C6H16Cu2F4N2O6P2 in P2_1/c, No. 14 was studied in r2SCAN+rVV10 shifted to the HSE06 gap, where its RI at 589 nm (45° from the c axis) equals 1.52, its n (λ = 589 nm, E at 34° to a) equals 1.54 and its refractive index n along [010] at λ = 589 nm equals 1.55. Within r2SCAN shifted to the HSE06 gap, barium pyrovanadate in C2/m, No. 12 is found to have a n (λ = 589 nm, E at 23° to a) of 1.85, a refractive index n along [010] at λ = 589 nm of 1.94 and a RI at 589 nm (33° from the c axis) of 1.94. Within r2SCAN shifted to the HSE06 gap, NaCuGa2Se4 in I-4 is found to have a refractive index perpendicular to the c axis at 589 nm of 2.94 and a refractive index for 589 nm light polarised parallel to the c-axis of 2.78. Li3Cu2FeO6 in C2/m, No. 12 was studied in r2SCAN+U shifted to the HSE06 gap, where its RI at 589 nm (37° from the c axis) equals 2.60, its refractive index n along [010] at λ = 589 nm equals 2.85 and its n (λ = 589 nm, E at 51° to a) equals 2.86. Within r2SCAN+U shifted to the HSE06 gap, Rb2MoCl2F4 in C2/m is found to have a RI at 589 nm (25° from the c axis) of 1.62, a refractive index n along [010] at λ = 589 nm of 1.63 and a n (λ = 589 nm, E at 21° to a) of 1.74. Within r2SCAN shifted to the HSE06 gap, K2Hg2IrO6 in C2/m is found to have a refractive index n along [010] at λ = 589 nm of 2.14, a n(589 nm) for E ⊥ bc of 2.23 and a refractive index for 589 nm light polarised parallel to the c-axis of 4.09. SrAg2TiS4 in I222, No. 23 was studied in r2SCAN shifted to the HSE06 gap, where its refractive index along the a axis at 589 nm equals 3.02, its refractive index n along [010] at λ = 589 nm equals 3.17 and its refractive index for 589 nm light polarised parallel to the c-axis equals 2.62. ZnInGaTeSe3 in P1 was studied in r2SCAN+rVV10 shifted to the HSE06 gap, where its n (λ = 589 nm, E at 55° to a) equals 2.96, its n (λ = 589 nm, E at 32° to b) equals 3.03 and its RI at 589 nm (17° from the c axis) equals 3.07. Within r2SCAN shifted to the HSE06 gap, LiSc2SbO6 in R3, No. 146 is found to have a refractive index perpendicular to the c axis at 589 nm of 1.96 and a refractive index for 589 nm light polarised parallel to the c-axis of 1.92. Within r2SCAN shifted to the HSE06 gap, RbNp(AsO4)2 in R-3, No. 148 is found to have a refractive index perpendicular to the c axis at 589 nm of 1.77 and a refractive index for 589 nm light polarised parallel to the c-axis of 1.82. Within r2SCAN shifted to the HSE06 gap, SrCaGeS4 in P2_1/m, No. 11 is found to have a refractive index n along [010] at λ = 589 nm of 2.25, a n (λ = 589 nm, E at 37° to a) of 2.28 and a RI at 589 nm (20° from the c axis) of 2.29. Within r2SCAN+rVV10 shifted to the HSE06 gap, CeCl6F2 in P-1, No. 2 is found to have a n (λ = 589 nm, E at 6° to a) of 1.80, a RI at 589 nm (41° from the c axis) of 2.38 and a n (λ = 589 nm, E at 49° to b) of 2.65. SrUSn2S6 in R3, No. 146 was studied in r2SCAN shifted to the HSE06 gap+SOC, where its refractive index perpendicular to the c axis at 589 nm equals 2.76 and its refractive index for 589 nm light polarised parallel to the c-axis equals 2.94. Within r2SCAN shifted to the HSE06 gap, Ba5Bi2O10 in Cc is found to have a n(589 nm) nearly ⊥ bc of 2.05, a refractive index n along [010] at λ = 589 nm of 2.07 and a RI at 589 nm (9° from the c axis) of 2.12. AlTaS4 in P2/m, No. 10 was studied in r2SCAN+rVV10 shifted to the HSE06 gap, where its RI at 589 nm (29° from the c axis) equals 2.95, its refractive index n along [010] at λ = 589 nm equals 3.30 and its n (λ = 589 nm, E at 10° to a) equals 4.23. Ra2CuO2Br in R-3m, No. 166 was studied in r2SCAN+rVV10 shifted to the HSE06 gap, where its refractive index perpendicular to the c axis at 589 nm equals 1.93 and its refractive index for 589 nm light polarised parallel to the c-axis equals 1.87.